DFT results

Within MACE-MPA-0+D3(BJ) (machine-learned potential), Sb4Se3Te3 [P-1] is found to have a G_VRH of 14.18 GPa, a Young's modulus (Voigt–Reuss–Hill average) of 37.00 GPa and a Hill-averaged Poisson ratio of 0.305.
Within r²SCAN+rVV10, N substituting for C in TaMoC2 [P-6m2] (1 in 24) is found to have a ΔE_sub of -2.11 eV.
Within PBEsol, neutral antisite Te on the S sublattice (Te_S) in a sheet of Ga6Te3SeS2 (36 atoms per supercell) is found to have a theoretical widest gap in the density of states around EF of 1.092 eV and a theoretical occupied-unoccupied gap of 1.092 eV.
Neutral antisite Si on the Ge sublattice (Si_Ge) (3-fold site) in SnSi5C4Ge2 [P3m1] (36-site supercell, all Δμ = 0 relative to the elemental phases) was studied in PET-OMat-S (machine-learned potential), where its defect formation energy equals -0.29 eV.
Within PBE, HfZrGe2Si2N8 [Pm] (remark: doubtful) is found to have a hole effective mass (harmonic mean over directions) of 1.622 m_e.
A freestanding sheet of MgPbO2 [P4mm] (4L) was studied in LDA (remark: doubtful), where its electron affinity (EA) equals 2.86 eV.
ErRuNiSi2 [I-4m2] was studied in PBE, where its a-axis length equals 3.969 Å, its c-axis length equals 10.04 Å, its volumetric mass density equals 8.044 g/cc, its mean nearest-neighbour distance equals 2.496 Å and its smallest interatomic separation equals 2.353 Å.
Within PET-OMat-S+D3(BJ) (machine-learned potential), HfZrP2Cl2 [Pm] (remark: without LO-TO splitting) is found to have a highest Γ-point phonon frequency of 356 cm⁻¹.
Within PET-OMAD-S+D3(BJ) (machine-learned potential), Al8AsPSb6 [Amm2] is found to have an incompressibility of 60 GPa.
A neutral Ca vacancy in CaF2 [I4/mmm] (under +1% of biaxial strain in the (001) plane, 24-atom cell) was studied in WC, where its net spin magnetic moment per cell equals 2 Bohr magnetons and its maximum atom-resolved spin moment equals 0.130 Bohr magnetons.
LiInS2 [R3m] was studied in MACE-MPA-0 (machine-learned potential), where its incompressibility equals 46 GPa.
Within PBEsol, LiSbTe2 [P-421m] (remark: without LO-TO splitting) is found to have a highest Γ-point phonon frequency of 306 cm⁻¹.